DFT results

According to LDA, In2SSe2 [Cm, #8] (remark: doubtful: the gap is so narrow that the bands may be crossed or inverted) has a calculated lowest direct bandgap of 0.133 eV.
At the PBEsol level, Cs2RbTlCl4 [I4/mmm, #139] shows a harmonic average of the effective mass of holes over crystal directions of 0.777 m_e, a G_VRH of 7.21 GPa, a VRH Young's modulus of 18.91 GPa, a C11 of 38.40 GPa, a C12 of 6.01 GPa and a C13 of 6.05 GPa.
According to PBEsol, BiCuSeO [P4/nmm, #129] (at 3 GPa) has an average volume per atom of 16.4 Å³/atom.
According to TM, ordered GaP0.2As0.8 [I-4m2, #119] has a harmonic average of the effective mass of holes over crystal directions of 0.144 m_e.
At the TPSS level, Sr2Al2Si2PN5 [P1, #1] (remark: doubtful: it includes the strain energy of another functional's geometry) shows a formation enthalpy of -1.13 eV/atom.
According to MACE-MPA-0 (machine-learned potential), ordered Ta0.75Nb0.25SbO [P1, #1] has a G_VRH of 28.14 GPa, a VRH Young's modulus of 75.71 GPa, a Voigt-Reuss-Hill Poisson ratio ν_VRH of 0.345, an isotropic aggregate VP of 3.643 km/s, a transverse wave speed cT in a polycrystalline solid of 1.772 km/s and a Debye temperature derived from elastic moduli of 224.8 K.
According to PET-OMat-S (machine-learned potential), Ti2Hf2CN3 [Imm2, #44] has a formation enthalpy of -1.59 eV/atom.
At the PET-OMat-S (machine-learned potential) level, NaCaSeCl [R3m, #160] (remark: without LO-TO splitting) shows an ω_max(Γ) of 228 cm^-1.
At the PBEsol level, B2PAs [P-4m2, #115] ((100)-plane biaxial strain: -0.75%) shows a minimum optical phonon frequency ω_min at the Γ point (imaginary modes negative) of 244.9 cm^-1.
According to r²SCAN, LaPbSbO6 [P312] (at 5 GPa) has a volume change of -3.716 %.
According to RPA@r2SCAN, TiV2C2 [Immm] has a formation enthalpy of -0.65 eV/atom.
At the PBEsol level, In4Sn [C2/m] shows a DOS near EF (about ±0.4 eV) of 0.462 states/eV per atom.